crystal & symmetry & case & method & remark & substitutional energy [eV] \\
\hline
Y$_{2}$RhSi$_{3}$ & #194 & Hf on the Y site (HfY) (next to 12 Si), 1 in every 8 substituted & DFT-PBEsol & - & 0.9 \\
Sr2NiCuSb2 & P-6m2 & Co substituting for Ni, 1 in 4 & SevenNet-l3i5 (machine-learned potential) & - & 0.9 \\
Cu$_{2}$GeS$_{2}$Te$_{2}$Zn & Fmm2 & Bi$_\text{Ge}$, 1 in 4 & BEEF-vdW & doubtful: it includes the strain energy of another functional's geometry & 0.3 \\
δ-Pd$_{2}$Al$_{3}$ & - & Tl on the Al site (TlAl) (11-fold site), 1 in every 27 substituted & DFT-HSE06 & - & 1.6 \\